Computed values

formula  symmetry  case  functional  remark  result
bare W(110)  -  surface W atom (bonded to 10 W, and to O and Cl of the adsorbate; 0.1 Å above the adsorbate-free surface's top heavy atom) beside intact adsorbed MoO2Cl2, coverage 0.88 per nm²  RPBE ΔSCF on r2SCAN+rVV10 geometries  its lab check passed, but had no case like this; partly dissociated, with a bond stretched by over 18%; at best metastable, as a reacted form is lower  W 4f7/2 binding energy (referenced to the Fermi level, calibrated to one measured line) 31.67 eV; ΔBE(W 4f7/2) vs. the substrate peak 0.28 eV
CH₃⁺ + CF₃CH₂ + 2e⁻ fragmentation channel of gas-phase CF₃CH₂CH₃ under electron impact  -  parent molecule: 1,1,1-trifluoropropane  B2GP-PLYP-D3(BJ)//ωB97X-D3(BJ)  this method's mean absolute error is over its lab check's limit  0 K thermochemical threshold energy 13.65 eV
amorphous Si₃₆F₈O₆₈ representing fluorosilicate glass (SiOF) with 7 at.% F  -  one Kr atom, at the bottleneck of one simulation cell, within a ring of 7 Si and 7 O, centered 2.02 Å from the nearest atom of the unperturbed glass, shortest contact Kr···O 2.79 Å  transition-state theory on r2SCAN+rVV10  not checked against measurements; the glass is a bond-switching model; uncertain by an order of magnitude or more; a real film may be far more permeable  cell-specific log10 permeability (mol/(m s Pa), dilute gas, T = 200 °C) -27.7; cell-specific log10 permeability (mol/(m s Pa), dilute gas, T = 400 °C) -23.8; cell-specific log10 permeability (mol/(m s Pa), dilute gas, T = 900 °C) -19.7
TaN  P-6m2  free-standing 1.27 nm thick (10-10) film, 10 atomic layers, unlike faces with the top one Ta-terminated, 300 K, current along [1-210]  PBEsol + non-self-consistent spin-orbit coupling on rescaled r2SCAN geometries  not checked against measurements; a slightly lower magnetic state may exist  ballistic conductance per unit width 8.32 G₀/nm; ballistic conductance per unit cross-sectional area 0.509 ×10¹⁵ S/m²; ballistic conductance per unit area relative to bulk 26.8; bulk-normalized conductivity (CRTA, same τ as bulk) 27.2